rhombohedral BaSeF6 in R-3m, No. 166 by DFT-r2SCAN => mean Bader charge on barium atoms 1.81 e, mean Bader charge on selenium atoms 2.32 e, mean Bader charge on fluorine atoms -0.69 e
orthorhombic La6Mg5In in Cmmm, No. 65 by DFT-r2SCAN => mean Bader charge on lanthanum atoms 0.76 e, mean Bader charge on magnesium atoms -0.57 e, mean Bader charge on indium atoms -1.71 e
Fr2ScTe3 in Cmcm by r2SCAN+rVV10 => mean Bader charge on francium atoms 0.77 e, mean Bader charge on scandium atoms 1.64 e, mean Bader charge on tellurium atoms -1.06 e
hexagonal Na3YbSi2O7 in P6_3/m, No. 176 by DFT-r2SCAN => mean Bader charge on sodium atoms 0.88 e, mean Bader charge on ytterbium atoms 2.22 e, mean Bader charge on silicon atoms 3.31 e, mean Bader charge on oxygen atoms -1.64 e
URuGa5 in P4/mmm by DFT-r2SCAN => mean Bader charge on uranium atoms 1.24 e, mean Bader charge on ruthenium atoms -0.94 e, mean Bader charge on gallium atoms -0.06 e
monoclinic Y8PtAu2 in C2/m, No. 12 by DFT-r2SCAN => mean Bader charge on yttrium atoms 1.20 e, mean Bader charge on platinum atoms -3.41 e, mean Bader charge on gold atoms -3.08 e
Hf3TiRu2 in P4/mmm by DFT-r2SCAN => mean Bader charge on hafnium atoms 1.06 e, mean Bader charge on titanium atoms 0.22 e, mean Bader charge on ruthenium atoms -1.70 e
YNiCu4 in P-6m2 by DFT-r2SCAN => mean Bader charge on yttrium atoms 1.73 e, mean Bader charge on nickel atoms -0.48 e, mean Bader charge on copper atoms -0.31 e